DFT results

At the r²SCAN with HSE06 band edges level, the NiZn/4H-SiC(0001) contact (remark: this method failed its lab check) shows an n-type Schottky barrier of 1.34 eV and a p-type Schottky barrier of 1.79 eV.

According to r²SCAN+rVV10 with HSE06 band edges, the bixbyite-type In2O3(110)–Al(001) interface has an n-type Schottky barrier of -0.53 eV.